First-principles data

When interstitial B in Ti2AlN (P63/mmc) (most stable site, B next to 3 Al and 6 Ti) is calculated with DFT-r2SCAN, the vibrational energy ħω of B in the fixed host (lowest of three modes) is 22 meV, the vibrational energy ħω of B in the fixed host (middle of three modes) is 71 meV and the vibrational energy ħω of B in the fixed host (highest of three modes) is 71 meV. When B in an interstitial position in cobalt disilicide (Fm-3m, cubic) (most stable site, B takes a site of Co and pushes that atom out, B next to 8 Si, host Co displaced off the lattice sites) is calculated with DFT-r2SCAN, the vibrational energy ħω of B in the fixed host (lowest of three modes) is 48 meV, the vibrational energy ħω of B in the fixed host (middle of three modes) is 48 meV and the vibrational energy ħω of B in the fixed host (highest of three modes) is 57 meV.